1. ordered Hf0.5Ti0.5WC2 in P6_3mc: r²SCAN ρ 12.42 g cm⁻³, formation energy ΔE_cp relative to the most competing phases 45 meV per atom, energy of cohesion 7.76 eV/atom, density of states at the Fermi level 0.10 per eV per atom
2. Pa3GeSe2 in Immm: r2SCAN+D4 K_0 120 GPa
3. PbSnTe2 in Pmc21, neutral Sn vacancy, Sn-rich: r2SCAN+rVV10 E_f 1.45 eV
4. HfCa2GeO6 (001) in P2_1/c, against: GaAs: HSE06, as a correction to r2SCAN (remark: from the mean of two faces 1.8 eV apart; about 1.4 eV more on a face of like energy) HSE06 ionisation potential (IP) 6.45 eV, depth of the HSE06 conduction band minimum below the vacuum level 0.16 eV
5. NH4CuAl2(NH3)F8 in P1: r²SCAN modulus of rigidity (G) 23 GPa, Young's modulus 57 GPa
6. Ti3Sc2RbN6 in P6_3/mmc: r²SCAN ΔE_f -1.72 eV/atom
7. ordered LiGa0.5Al0.5Te2 in I-4: HSE06+D3 net spin moment 0.00 Bohr magnetons per atom
8. RuZrRhScTe2 (11-20) in R3m: r²SCAN r2SCAN molecular adsorption energy of CH4 -0.24 eV